When YSc3InN5 in Cm is calculated with DFT-PBEsol, the harmonic mean of the directional hole effective masses is 0.525 m_e.

We ran DFT-PBEsol on monoclinic ordered KTa0.5Nb0.5O3 in Pm (-1.5% (001) biaxial strain) and found that its lowest Γ-point phonon frequency excluding acoustic modes (imaginary reported as negative) is 78.94 cm⁻¹.